{"formula": "Cu(111) (clean) vs. a-HfO2 (6.7 OH nm⁻²)", "case": "initial uptake of HfCl4 after the inhibitor pyridine (100 Pa; a layer with a one-molecule gap in each cell wherever it stays), precursor partial pressure 10 Pa", "xc": "transition-state theory on rev-vdW-DF2//r2SCAN+rVV10 (no better than guessing on published processes)", "remark": "this method missed its lab check on sticking probabilities; first steps on ideal surfaces, not a film's selectivity; one patch of a glass that a learned potential made; the limits are for a further step that takes 1 s or no time; this approach missed its lab check on selectivity; uptake on Cu(111) is rough; uptake on HfO2 may be too high", "lower bound on log10(r_uptake on Cu(111) / r_uptake on HfO2) at 150 °C": -8.8, "lower bound on log10(r_uptake on Cu(111) / r_uptake on HfO2) at 250 °C": -10.2, "lower bound on log10(r_uptake on Cu(111) / r_uptake on HfO2) at 350 °C": -11.1, "upper limit of log10(R_Cu(111)/R_HfO2) for uptake at 150 °C": 0.0, "upper limit of log10(R_Cu(111)/R_HfO2) for uptake at 250 °C": 0.0, "upper limit of log10(R_Cu(111)/R_HfO2) for uptake at 350 °C": -0.1}